crystal	space group	case	theory	remark	result
BaIn3Bi2	C2/m	(110) surface, 10.6 Å film	PBEsol	-	mean density of states in a window of roughly ±0.2 eV centred on EF 0.414 states/eV per atom
CaSc4Ni5 (110)	P4/mmm	6.7 Å thick layer	HSE06	-	mean density of states in a window of roughly ±0.2 eV centred on EF 0.485 states/eV per atom
CoZnSn	-	(100) film, about 10 Å thick (on the ordered crystal's own axes)	PBEsol	-	mean density of states in a window of roughly ±0.2 eV centred on EF 0.690 states/eV per atom
Sr2Pd2Ga (010)	C2/c	11.9 Å thick layer	PBEsol	-	mean density of states in a window of roughly ±0.2 eV centred on EF 0.531 states/eV per atom
IrRhZnSi (110)	F-43m	6.3 Å thick layer	PBEsol	doubtful	mean density of states in a window of roughly ±0.2 eV centred on EF 0.479 states/eV per atom
Ba3In2Ge2	Immm	(100) surface, 6.7 Å film	PBEsol	-	mean density of states in a window of roughly ±0.2 eV centred on EF 0.651 states/eV per atom
Zr2Ru3PdSi3	Amm2	-	r2SCAN+D3(BJ)	-	mean density of states in a window of roughly ±0.2 eV centred on EF 0.630 states/eV per atom
FeCoNi2	P-3m1	-	PBEsol	-	mean density of states in a window of roughly ±0.2 eV centred on EF 1.053 states/eV per atom; mean Fermi speed 2.918 10⁵ m/s; spin polarisation of the electronic states near the Fermi level -61.24 %; largest on-site spin moment 2.434 Bohr magnetons